When CdSnBi2 (space group I-42d, #122) is calculated with r²SCAN, the formation enthalpy is 0.04 eV atom⁻¹.
We ran r²SCAN+rVV10 on In2BiTe (space group R-3m, #166) and found that its mass per unit volume is 7.90 g/cm^3, its energy above the lowest-energy combination of other phases is 48 meV/atom, its E_coh per atom is 2.78 eV atom⁻¹ and its DOS(EF) is 0.35 per eV per atom.
When the (012) surface of TiGe4O10 (space group P-1) is calculated with r²SCAN, the specific surface energy is 1.11 J m-2.
We ran r²SCAN+rVV10 on ordered Hg0.25Cd0.75Se (space group Pmn21, #31) and found that its shear modulus is 14 GPa and its E-modulus is 37 GPa.
We ran PET-OMAD, anharmonic (SCPH), on a structure that the potential relaxed and DFT didn't on Y3CuO6 (space group P-1) (temperature: 300) and found that its lowest static phonon frequency in the supercell at room temperature (SCPH, machine-learned potential) is 41 cm^-1, its static frequency of the softest cell-doubling mode at room temperature (SCPH, machine-learned potential) is 41 cm^-1, its static ω(Γ) of the lowest optical mode, if IR-active, at room temperature (SCPH, MLIP) is 103 cm^-1, its σ^A (300 K, SCPH, MLIP, incl. zero-point motion) is 0.23, its vibrational contribution to the free energy at room temperature by SCPH with a machine-learned force field (MLFF) is 32.7 meV/atom and its temperature above which the structure is dynamically stable by SCPH with a machine-learning interatomic potential is 0.0 K.
When CsSmCdTe3 (space group Cmcm) is calculated with HSE06+D3 (remark: 4f levels left out), the theoretical lowest direct bandgap is 2.12 eV and the theoretical energy gap including spin-orbit interaction is 1.76 eV.
When CdAl4Sb4S (space group R3m, #160) is calculated with DD-r²SCANH with spin-orbit coupling, the energy by which the lowest direct gap exceeds the band gap with the DD-r2SCANH functional is 0.00 eV.
When FeBe8Ge3Si4P16 (space group I-4, #82) is calculated with HSEsol, the theoretical E_gap is 0.00 eV.
We ran r²SCAN on AcPt2Al (space group P63/mmc, #194) and found that its net spin moment is 0.00 μ_B/atom.
When the (110) surface of half-Heusler LuPtSb (space group F-43m) is calculated with r²SCAN+rVV10, the specific surface energy is 1.53 J m-2.
We ran r²SCAN on Sc3AsTe2 (space group R-3m) and found that its theoretical E_gap is 0.00 eV.
When the neutral Va_{O} defect in mullite-type Al5O6(BO3) is calculated with HSE06, the vacancy-induced change in total magnetic moment is 0.00 μ_B.
When Y2GaTe (space group Cmcm, #63) is calculated with r²SCAN+rVV10, the mass per unit volume is 5.94 g/cm^3, the energy above the lowest-energy combination of other phases is 3 meV/atom, the E_coh per atom is 4.76 eV atom⁻¹ and the DOS(EF) is 0.59 per eV per atom.
When the C_{i} defect in Ta4GaC2 (space group Cmcm, #63) is calculated with r²SCAN, the C binding energy (one added atom) is -1.83 eV, the volume occupied by a single inserted C atom is 6.3 Å³ and the net cell magnetic moment change ΔM for one added C atom is 0.00 μ_B.
We ran r²SCAN on strontium magnesium tungstate (Sr2MgWO6) (space group C2/m, #12) and found that its mass per unit volume is 6.45 g/cm^3, its energy above the lowest-energy combination of other phases is -56 meV/atom and its E_coh per atom is 6.04 eV atom⁻¹.
When YAgTe2 (space group P3m1, #156) is calculated with r²SCAN+rVV10, the theoretical lowest direct bandgap is 1.96 eV.